{"formula": "a-In–Ga–Zn–O with cation ratio In:Ga:Zn = 3:1:2", "case": "In atom (bonded to 4 O at 2.06 to 2.13 Å), defect-free, quenched sample 2", "xc": "HSE06 on r2SCAN geometries", "remark": "such values missed their lab check, which had only other elements; a learned potential made the glass", "¹¹⁵In quadrupolar coupling constant C_Q [MHz]": -220}
{"formula": "MgO", "case": "substitutional C impurity at the O site", "xc": "DD-RSH-CAM", "remark": "the host's gap may be too wide", "(+1/+4) transition level above the valence band [eV]": 3.25, "(+1/+4) transition level below the conduction band [eV]": 5.28, "(0/+1) donor level above the valence band [eV]": 3.88, "donor ionization energy (0/+1) [eV]": 4.65, "acceptor ionization energy (-1/0) [eV]": 5.17, "(-1/0) acceptor level below the conduction band [eV]": 3.35}
{"formula": "solution-phase reaction Si(OH)₂(CH₃)(OSiH₃) + H₂O → Si(OH)₃(CH₃) + SiH₃(OH) (solvent: water)", "case": "undissociated molecules at 1 mol/L in pure water, no explicit solvent", "xc": "ωB97M-V/SMD//B3LYP-D4", "remark": "checked against only a few measurements", "Gibbs free energy change for the reaction at 25 °C [kJ/mol]": 4.8, "reaction energy (electronic, no ZPE or thermal corrections) [kJ/mol]": 19.6}
{"formula": "AlCl₃ adsorbate on OH/NH-terminated β-Si₃N₄(0001) (6.0 OH nm⁻², 6.0 NH nm⁻²)", "case": "coverage 0.67 per nm², intact", "xc": "rev-vdW-DF2//r2SCAN+rVV10", "remark": "not checked against measurements; the surface is metastable, as it has a lower form; a bond of the surface opens", "E_ad referenced to 0.5 Al₂Cl₆ [eV]": -1.35}
{"formula": "amorphous-phase InGaZnO₄", "case": "In atom (bonded to 6 O; 3.17 Å from the defect) at interstitial H (charge -1; as H on metal; nearest metals Zn at 1.8 Å, In at 1.8 Å, In at 2.6 Å, In at 3.2 Å and Ga at 3.3 Å)", "xc": "r²SCAN", "remark": "such values missed their lab check, which had only other elements; a learned potential made the glass; usually not the lowest form at this charge; includes a lasting rearrangement of the glass", "¹¹⁵In quadrupolar coupling constant C_Q [MHz]": 152, "quadrupolar asymmetry": 0.62}
{"formula": "the reaction BO* → B* + O* on Si-terminated CoSi2(111)", "xc": "RPBE//rev-vdW-DF2", "remark": "only an estimate, as no saddle converged", "intrinsic activation energy of the surface step, from the adsorbed reactant [eV]": 2.03}
{"formula": "amorphous Al₂O₃ with 7.2 OH/nm²", "case": "reaction O-H* + MoO2Cl2 → O-MoO2Cl* + HCl at a full inhibitor layer of chlorotrimethylsilane (bound by SiMe3Cl + H* → SiC3H9* + HCl; 2.7 per nm²), less one molecule per cell,, 1.11 nm² cell", "xc": "optB88-vdW//r2SCAN+rVV10", "remark": "not checked against measurements; one patch of a glass that a learned potential made; the slab has a lower form", "apparent activation energy relative to the separated reactants [eV]": -0.09, "activation energy from the adsorbed state [eV]": 1.08, "reaction energy to the adsorbed products, relative to the separated reactants [eV]": -0.74, "overall reaction energy, separated reactants to separated products [eV]": -0.31}
{"formula": "α-quartz SiO2", "sg": "P3221", "case": "Gd on Si's site", "xc": "DD-RSH-CAM", "remark": "the carriers may be the host's own; a charge may not be stable; the host's gap may be too wide; this method missed its lab check; 4f levels left out", "(+1/+3) transition level above the valence band [eV]": 2.52, "(+1/+3) transition level below the conduction band [eV]": 8.40}
{"formula": "an isolated pair of neutral Ru atoms", "case": "lowest electronic state found, head-on collision, by centre-of-mass energy", "xc": "scalar-relativistic Hartree-Fock", "remark": "not checked against measurements", "closest-approach distance at 10 eV [angstrom]": 1.623, "closest-approach distance at 30 eV [angstrom]": 1.366, "closest-approach distance at 100 eV [angstrom]": 1.126, "closest-approach distance at 300 eV [angstrom]": 0.909, "closest-approach distance at 1000 eV [angstrom]": 0.687, "closest-approach distance at 3000 eV [angstrom]": 0.488}
{"formula": "elementary step SiClF₃* + * → SiF₃* + Cl* on NbSi₂(101̄2) with Si termination", "xc": "harmonic transition-state theory on rev-vdW-DF2", "remark": "this method missed its lab check on barriers", "log10(k_f/s⁻¹) at 200 °C": 7.2, "log10(k_f/s⁻¹) at 300 °C": 8.1, "log10(k_f/s⁻¹) at 400 °C": 8.7, "log10 of the reverse reaction rate per site in s⁻¹ at unit coverages and 300 °C": 0.0, "base-10 logarithm of the reactive sticking coefficient at 300 °C": -5.5}
{"formula": "V_O in amorphous In-Ga-Zn-O (In:Ga:Zn = 1:3:2 at. ratio)", "case": "168-atom sample no. 4", "xc": "HISS + transition-state theory with r2SCAN prefactors", "remark": "a learned potential made the glass; not checked against measurements; corrected for the glass's own relaxation", "log₁₀(D / cm² s⁻¹) at 100 °C for E_F = E_CBM, including trapping at q = 0": -37.9, "log₁₀(D / cm² s⁻¹) at 200 °C for E_F = E_CBM, including trapping at q = 0": -30.0, "log₁₀(D / cm² s⁻¹) at 300 °C for E_F = E_CBM, including trapping at q = 0": -24.8, "log₁₀(D / cm² s⁻¹) at 400 °C for E_F = E_CBM, including trapping at q = 0": -21.1}
{"formula": "O vacancy near the interface of SiO2 on Si(001) under 1.5% biaxial compression", "case": "2.7 Å into the amorphous SiO2 from interface 1, at a site bonded to 2 Si", "xc": "HSE", "remark": "one site in one model", "integrated spin density in charge state 0 [Bohr magnetons]": 0.00, "nearest Si–Si spacing across the vacancy for q = 0 [angstrom]": 2.39}